- vanadium molybdenum oxide VMoO5 (#85): DFT-PBEsol frontier d-band width 0.78 eV, magnitude of the largest tight-binding hopping matrix element of the frontier d bands 0.094 eV, dimensionality of the strong-hopping network 2, frontier d-level spread 0.00 eV